Simulation summary

rev-vdW-DF2 run on In2Ga2S3Se (Cm), sheet, 2 layers (remark: doubtful) finished: CBM depth below vacuum = 4.86 eV
HSE06+D3(BJ) run on Hf2S4Se2V (C2/m), sheet, number of layers: 1 (remark: doubtful) finished: CBM depth below vacuum = 5.62 eV
DFT (LDA) run on (100)-oriented Cd3Mg2S5 surface (Imm2), 8.1 Å thick finished: CBM depth below vacuum = 4.27 eV
r²SCAN+D3(BJ)-ATM+SOC run on CaIMgSb (R-3m), sheet, number of layers: 1 finished: CBM depth below vacuum = 3.54 eV